Within HSE06+D3, trigonal Cd(OH)Cl in P-3m1 is found to have a density of 4.48 g/cc and an energy relative to the most stable decomposition products of 84 meV per atom. Within r²SCAN, tetragonal NbSiO4 in I41/amd is found to have a mean atomic volume of 10.7 Å³ per atom. rhombohedral MgHfN2 in R-3m was studied in r²SCAN, where its magnetization M equals 0.00 μ_B/atom. orthorhombic SrGeO2(OH)2 in Fdd2 was studied in HSE06, where its smallest HSE06 direct gap between the first and second conduction bands near the band edge (up to 5 eV) equals 2.70 eV.